DFT results

r²SCAN run on Co4RbO8 [I4/m] finished: mass density = 5.80 g/cm³, energy relative to competing phases = -21 meV/atom, cohesion energy = 4.59 eV atom⁻¹, Fermi-level density of states = 0.17 per eV per atom